Simulation summary

Crystal; Space group; Case; Functional; Remark; Result
NbAs; No. 109; freestanding (001) thin film (t = 1.77 nm), 12 atomic planes, different top and bottom terminations (top: Nb), ordered array of 8.3 H adatoms per nm² on the upper surface, at 300 K, current flow in the poorer-conducting in-plane ⟨100⟩ direction; PBEsol on rescaled r2SCAN geometries; "not checked against measurements; functionals differ widely on its moments"; "ballistic Landauer conductance per unit width at μ − EF = -0.2 eV 7.85 G₀/nm; ballistic Landauer conductance per unit width at μ − EF = -0.1 eV 7.77 G₀/nm; ballistic Landauer conductance per unit width at μ − EF = +0.1 eV 4.60 G₀/nm; ballistic Landauer conductance per unit width at μ − EF = +0.2 eV 3.28 G₀/nm"
CuAl2; No. 140; freestanding (110) thin film (t = 1.84 nm), 17 atomic planes, both surfaces truncated at the Al plane 1.35 Å above the next Al plane, ordered array of 4.9 H adatoms per nm² on the upper surface, current in the [1-1-1] direction at 300 K; r2SCAN; not checked against measurements; "ballistic Landauer conductance per unit width at μ − EF = -0.2 eV 15.8 G₀/nm; ballistic Landauer conductance per unit width at μ − EF = -0.1 eV 15.2 G₀/nm; ballistic Landauer conductance per unit width at μ − EF = +0.1 eV 15.2 G₀/nm; ballistic Landauer conductance per unit width at μ − EF = +0.2 eV 14.9 G₀/nm"
Os; No. 194; freestanding (10-10) thin film (t = 0.71 nm), 6 atomic planes, top and bottom Os-terminated and truncated 0.79 Å above the next plane, [1-210] transport at 300 K; PBEsol + non-self-consistent spin-orbit coupling on rescaled r2SCAN geometries; "not checked against measurements; functionals differ widely on its moments"; "ballistic Landauer conductance per unit width at μ − EF = -0.2 eV 12.9 G₀/nm; ballistic Landauer conductance per unit width at μ − EF = -0.1 eV 14.2 G₀/nm; ballistic Landauer conductance per unit width at μ − EF = +0.1 eV 11.9 G₀/nm; ballistic Landauer conductance per unit width at μ − EF = +0.2 eV 11.6 G₀/nm"
Al3Ti; No. 139; freestanding (112) thin film (t = 1.14 nm), D022 structure, 5 atomic layers, 300 K, current along [11-1]; RPBE on rescaled r2SCAN geometries; "not checked against measurements; functionals differ widely on its moments"; "ballistic Landauer conductance per unit width at μ − EF = -0.2 eV 7.33 G₀/nm; ballistic Landauer conductance per unit width at μ − EF = -0.1 eV 6.21 G₀/nm; ballistic Landauer conductance per unit width at μ − EF = +0.1 eV 7.35 G₀/nm; ballistic Landauer conductance per unit width at μ − EF = +0.2 eV 5.98 G₀/nm"
TiSi; No. 62; freestanding (010) thin film (t = 0.91 nm), [001] transport, 5 ML slab, 300 K; PBEsol on rescaled r2SCAN geometries; "not checked against measurements; very sensitive to the Fermi level"; "ballistic conductance normalised to width 2.10 G₀/nm; ballistic conductance per unit cross-sectional area 0.180 ×10¹⁵ S/m²; ballistic conductance per unit area relative to bulk 0.734; fraction of bulk conductivity at the same constant scattering time 0.385"
CoSi; No. 198; freestanding (100) thin film (t = 1.31 nm), slab of 24 atomic layers ending in Co/Si on each side, both truncated 0.87 Å above the next Co/Si plane, 300 K, current flow along the in-plane <100> axis of lower conductance; RPBE on rescaled r2SCAN geometries; "not checked against measurements; functionals differ widely on its moments"; "ballistic Landauer conductance per unit width at μ − EF = -0.2 eV 3.78 G₀/nm; ballistic Landauer conductance per unit width at μ − EF = -0.1 eV 3.82 G₀/nm; ballistic Landauer conductance per unit width at μ − EF = +0.1 eV 4.11 G₀/nm; ballistic Landauer conductance per unit width at μ − EF = +0.2 eV 3.66 G₀/nm"
IrAl; No. 221; freestanding (110) thin film (t = 0.64 nm), 3 atomic planes, ordered array of 7.9 F adatoms per nm² on the upper surface, at 300 K, current flow in the [1-10] direction; RPBE on rescaled r2SCAN geometries; not checked against measurements; "ballistic Landauer conductance per unit width at μ − EF = -0.2 eV 4.74 G₀/nm; ballistic Landauer conductance per unit width at μ − EF = -0.1 eV 4.36 G₀/nm; ballistic Landauer conductance per unit width at μ − EF = +0.1 eV 2.92 G₀/nm; ballistic Landauer conductance per unit width at μ − EF = +0.2 eV 2.74 G₀/nm"
Ru; No. 194; freestanding (11-20) thin film (t = 0.68 nm), [0001] transport, 5 ML slab, 300 K; RPBE on rescaled r2SCAN geometries; "not checked against measurements; functionals differ widely on its moments"; "ballistic conductance normalised to width 11.9 G₀/nm; ballistic conductance per unit cross-sectional area 1.35 ×10¹⁵ S/m²; ballistic conductance per unit area relative to bulk 0.816; fraction of bulk conductivity at the same constant scattering time 0.437; G↑/(G↑ + G↓) in the ballistic limit (↑ = majority spin) 51 %"
CoAl; No. 221; freestanding (110) thin film (t = 4.99 nm), [001] transport, 25 ML slab, 300 K; PBEsol; not checked against measurements; "ballistic Landauer conductance per unit width at μ − EF = -0.2 eV 29.7 G₀/nm; ballistic Landauer conductance per unit width at μ − EF = -0.1 eV 29.8 G₀/nm; ballistic Landauer conductance per unit width at μ − EF = +0.1 eV 38.9 G₀/nm; ballistic Landauer conductance per unit width at μ − EF = +0.2 eV 52.8 G₀/nm"
Ir; No. 225; freestanding (111) thin film (t = 1.11 nm), [10-1] transport, 5 ML slab, 300 K; r2SCAN; "not checked against measurements; its moments are unsure"; "ballistic conductance normalised to width 26.0 G₀/nm; ballistic conductance per unit cross-sectional area 1.81 ×10¹⁵ S/m²; ballistic conductance per unit area relative to bulk 0.904; fraction of bulk conductivity at the same constant scattering time 0.756"
Rh; No. 225; freestanding (110) thin film (t = 1.75 nm), [001] transport, 13 ML slab, 300 K; PBEsol on rescaled r2SCAN geometries; "not checked against measurements; functionals differ widely on its moments"; "ballistic Landauer conductance per unit width at μ − EF = -0.2 eV 30.9 G₀/nm; ballistic Landauer conductance per unit width at μ − EF = -0.1 eV 32.3 G₀/nm; ballistic Landauer conductance per unit width at μ − EF = +0.1 eV 34.6 G₀/nm; ballistic Landauer conductance per unit width at μ − EF = +0.2 eV 39.5 G₀/nm"
RuAl; No. 221; freestanding (111) thin film (t = 0.78 nm), conduction along [10-1] at 300 K, ordered array of 6.5 fluorine adatoms per nm² on the upper face of 9 atomic layers ending in aluminum on both sides; RPBE on rescaled r2SCAN geometries; not checked against measurements; "ballistic Landauer conductance per unit width at μ − EF = -0.2 eV 6.84 G₀/nm; ballistic Landauer conductance per unit width at μ − EF = -0.1 eV 5.75 G₀/nm; ballistic Landauer conductance per unit width at μ − EF = +0.1 eV 5.70 G₀/nm; ballistic Landauer conductance per unit width at μ − EF = +0.2 eV 5.69 G₀/nm"
Co; No. 225; freestanding (111) thin film (t = 0.4 nm), [1-21] transport, 2 ML slab, 300 K; r2SCAN on rescaled PBEsol geometries; not checked against measurements; "ballistic conductance normalised to width 5.48 G₀/nm; ballistic conductance per unit cross-sectional area 1.05 ×10¹⁵ S/m²; ballistic conductance per unit area relative to bulk 0.826; fraction of bulk conductivity at the same constant scattering time 0.864; G↑/(G↑ + G↓) in the ballistic limit (↑ = majority spin) 54 %"
WSi2; I4/mmm; free-standing 1.19 nm thick (101) film, 12 atomic layers, both faces Si-terminated and cut 0.99 Å above the next W layer, 300 K, current along [010]; RPBE on rescaled r2SCAN geometries; not checked against measurements; "ballistic conductance normalised to width 8.10 G₀/nm; ballistic conductance per unit cross-sectional area 0.523 ×10¹⁵ S/m²; ballistic conductance per unit area relative to bulk 4.00; fraction of bulk conductivity at the same constant scattering time 2.25"
NiSi2; No. 225; freestanding (110) thin film (t = 0.76 nm), [001] transport, 4 ML slab, 300 K; PBEsol on rescaled r2SCAN geometries; not checked against measurements; "ballistic conductance normalised to width 5.53 G₀/nm; ballistic conductance per unit cross-sectional area 0.562 ×10¹⁵ S/m²; ballistic conductance per unit area relative to bulk 1.02; fraction of bulk conductivity at the same constant scattering time 0.817"
TaAs; I41md; free-standing 0.67 nm thick (112) film, 6 atomic layers, unlike faces with the top one Ta-terminated, 300 K, current along [11-1]; RPBE on rescaled r2SCAN geometries; "not checked against measurements; functionals differ widely on its moments"; "ballistic conductance normalised to width 1.73 G₀/nm; ballistic conductance per unit cross-sectional area 0.196 ×10¹⁵ S/m²; ballistic conductance per unit area relative to bulk 7.87; fraction of bulk conductivity at the same constant scattering time 3.69; G↑/(G↑ + G↓) in the ballistic limit (↑ = majority spin) 47 %"
IrSi; No. 62; freestanding (001) thin film (t = 0.63 nm), slab of 8 atomic planes cleaved to leave Si 0.89 Å above the underlying Ir plane on each face, conduction along [100] at 300 K; PBEsol + non-self-consistent spin-orbit coupling on rescaled r2SCAN geometries; "not checked against measurements; very sensitive to the Fermi level"; "ballistic conductance normalised to width 1.71 G₀/nm; ballistic conductance per unit cross-sectional area 0.211 ×10¹⁵ S/m²; ballistic conductance per unit area relative to bulk 1.10; fraction of bulk conductivity at the same constant scattering time 1.20"
Cu; No. 225; freestanding (111) thin film (t = 0.62 nm), 3 atomic planes, ordered array of 9 Cl adatoms per nm² on the upper surface, at 300 K, current flow in the [1-21] direction; r2SCAN; "not checked against measurements; the adsorbed atoms are so close that they probably repel and overlap"; "ballistic Landauer conductance per unit width at μ − EF = -0.2 eV 9.04 G₀/nm; ballistic Landauer conductance per unit width at μ − EF = -0.1 eV 9.15 G₀/nm; ballistic Landauer conductance per unit width at μ − EF = +0.1 eV 9.37 G₀/nm; ballistic Landauer conductance per unit width at μ − EF = +0.2 eV 9.87 G₀/nm"
Al; No. 225; freestanding (100) thin film (t = 0.8 nm), [001] transport, 4 ML slab, 300 K; r2SCAN; not checked against measurements; "ballistic Landauer conductance per unit width at μ − EF = -0.2 eV 16.3 G₀/nm; ballistic Landauer conductance per unit width at μ − EF = -0.1 eV 16.3 G₀/nm; ballistic Landauer conductance per unit width at μ − EF = +0.1 eV 15.7 G₀/nm; ballistic Landauer conductance per unit width at μ − EF = +0.2 eV 15.4 G₀/nm"
CoSi2; No. 225; freestanding (111) thin film (t = 3.07 nm), slab of 30 atomic planes cleaved to leave Si 0.77 Å above the underlying Co plane on each face, conduction along [1-21] at 300 K; RPBE on rescaled r2SCAN geometries; not checked against measurements; "ballistic conductance normalised to width 29.6 G₀/nm; ballistic conductance per unit cross-sectional area 0.739 ×10¹⁵ S/m²; ballistic conductance per unit area relative to bulk 0.926; fraction of bulk conductivity at the same constant scattering time 0.769"
MoP; P-6m2; free-standing 1.12 nm thick (10-10) film, 8 atomic layers, unlike faces with the top one P-terminated, with 9.7 H atoms/nm² adsorbed in an ordered layer on the top face, 300 K, current along [1-210]; PBEsol + non-self-consistent spin-orbit coupling on rescaled r2SCAN geometries; not checked against measurements; "ballistic conductance normalised to width 7.43 G₀/nm; ballistic conductance per unit cross-sectional area 0.517 ×10¹⁵ S/m²; ballistic conductance per unit area relative to bulk 0.824; fraction of bulk conductivity at the same constant scattering time 0.571; ballistic conductance relative to the clean film along the same crystal direction 0.926"
Mo; No. 229; freestanding (100) thin film (t = 1.73 nm), [001] transport, 11 ML slab, 300 K; PBEsol on rescaled r2SCAN geometries; not checked against measurements; "ballistic Landauer conductance per unit width at μ − EF = -0.2 eV 16.8 G₀/nm; ballistic Landauer conductance per unit width at μ − EF = -0.1 eV 18.3 G₀/nm; ballistic Landauer conductance per unit width at μ − EF = +0.1 eV 20.2 G₀/nm; ballistic Landauer conductance per unit width at μ − EF = +0.2 eV 21.6 G₀/nm"
WC; No. 187; freestanding (0001) thin film (t = 0.99 nm), 7 atomic layers, W-terminated on both sides, T = 300 K, transport along [1-100]; PBEsol on rescaled r2SCAN geometries; not checked against measurements; "ballistic Landauer conductance per unit width at μ − EF = -0.2 eV 7.23 G₀/nm; ballistic Landauer conductance per unit width at μ − EF = -0.1 eV 7.02 G₀/nm; ballistic Landauer conductance per unit width at μ − EF = +0.1 eV 6.20 G₀/nm; ballistic Landauer conductance per unit width at μ − EF = +0.2 eV 6.00 G₀/nm"
TiN; No. 225; freestanding (110) thin film (t = 0.75 nm), [001] transport, 5 ML slab, 300 K; PBEsol on rescaled r2SCAN geometries; not checked against measurements; "ballistic Landauer conductance per unit width at μ − EF = -0.2 eV 8.52 G₀/nm; ballistic Landauer conductance per unit width at μ − EF = -0.1 eV 8.08 G₀/nm; ballistic Landauer conductance per unit width at μ − EF = +0.1 eV 8.85 G₀/nm; ballistic Landauer conductance per unit width at μ − EF = +0.2 eV 10.5 G₀/nm"
Pt; No. 225; freestanding (110) thin film (t = 0.69 nm), [1-10] transport, 5 ML slab, 300 K; PBEsol; not checked against measurements; "ballistic conductance normalised to width 17.8 G₀/nm; ballistic conductance per unit cross-sectional area 1.99 ×10¹⁵ S/m²; ballistic conductance per unit area relative to bulk 0.931; fraction of bulk conductivity at the same constant scattering time 0.831"
Ta; No. 229; freestanding (110) thin film (t = 2.34 nm), [1-1-1] transport, 10 ML slab, 300 K; PBEsol + non-self-consistent spin-orbit coupling on rescaled r2SCAN geometries; not checked against measurements; "ballistic conductance normalised to width 42.0 G₀/nm; ballistic conductance per unit cross-sectional area 1.40 ×10¹⁵ S/m²; ballistic conductance per unit area relative to bulk 0.774; fraction of bulk conductivity at the same constant scattering time 0.607"
W; Im-3m; free-standing 0.67 nm thick (110) film, 3 atomic layers, with 7 F atoms/nm² adsorbed in an ordered layer on the top face, 300 K, current along [001]; PBEsol + non-self-consistent spin-orbit coupling on rescaled r2SCAN geometries; not checked against measurements; "ballistic Landauer conductance per unit width at μ − EF = -0.2 eV 10.1 G₀/nm; ballistic Landauer conductance per unit width at μ − EF = -0.1 eV 9.07 G₀/nm; ballistic Landauer conductance per unit width at μ − EF = +0.1 eV 8.49 G₀/nm; ballistic Landauer conductance per unit width at μ − EF = +0.2 eV 8.62 G₀/nm"
RhSi; No. 62; freestanding (001) thin film (t = 0.64 nm), slab of 8 atomic planes cleaved to leave Si 0.93 Å above the underlying Rh plane on each face, conduction along [100] at 300 K; RPBE on rescaled r2SCAN geometries; not checked against measurements; "ballistic Landauer conductance per unit width at μ − EF = -0.2 eV 2.51 G₀/nm; ballistic Landauer conductance per unit width at μ − EF = -0.1 eV 3.10 G₀/nm; ballistic Landauer conductance per unit width at μ − EF = +0.1 eV 2.01 G₀/nm; ballistic Landauer conductance per unit width at μ − EF = +0.2 eV 1.79 G₀/nm"
Al3Sc; No. 221; freestanding (100) thin film (t = 1.02 nm), conduction along [011] at 300 K, ordered array of 6 hydrogen adatoms per nm² on the upper face of 5 atomic layers ending in aluminum on both sides; RPBE on rescaled r2SCAN geometries; not checked against measurements; "ballistic Landauer conductance per unit width at μ − EF = -0.2 eV 6.05 G₀/nm; ballistic Landauer conductance per unit width at μ − EF = -0.1 eV 7.01 G₀/nm; ballistic Landauer conductance per unit width at μ − EF = +0.1 eV 7.73 G₀/nm; ballistic Landauer conductance per unit width at μ − EF = +0.2 eV 7.49 G₀/nm"
PtAl; No. 198; freestanding (100) thin film (t = 2.93 nm), slab of 24 atomic layers ending in Al/Pt on each side, both truncated 0.92 Å above the next Al/Pt plane, 300 K, current flow along the in-plane <100> axis of lower conductance; PBEsol + non-self-consistent spin-orbit coupling on rescaled r2SCAN geometries; not checked against measurements; "ballistic conductance normalised to width 6.04 G₀/nm; ballistic conductance per unit cross-sectional area 0.160 ×10¹⁵ S/m²; ballistic conductance per unit area relative to bulk 0.811; fraction of bulk conductivity at the same constant scattering time 0.825"
Ag; No. 225; freestanding (111) thin film (t = 3.08 nm), [1-21] transport, 13 ML slab, 300 K; RPBE on rescaled r2SCAN geometries; not checked against measurements; "ballistic Landauer conductance per unit width at μ − EF = -0.2 eV 32.3 G₀/nm; ballistic Landauer conductance per unit width at μ − EF = -0.1 eV 32.5 G₀/nm; ballistic Landauer conductance per unit width at μ − EF = +0.1 eV 33.0 G₀/nm; ballistic Landauer conductance per unit width at μ − EF = +0.2 eV 33.3 G₀/nm"
RhAl; No. 221; freestanding (111) thin film (t = 1.8 nm), 21 atomic layers, Al-terminated on both sides, T = 300 K, transport along [1-21]; PBEsol + non-self-consistent spin-orbit coupling on rescaled r2SCAN geometries; not checked against measurements; "ballistic Landauer conductance per unit width at μ − EF = -0.2 eV 9.95 G₀/nm; ballistic Landauer conductance per unit width at μ − EF = -0.1 eV 10.3 G₀/nm; ballistic Landauer conductance per unit width at μ − EF = +0.1 eV 10.3 G₀/nm; ballistic Landauer conductance per unit width at μ − EF = +0.2 eV 9.22 G₀/nm"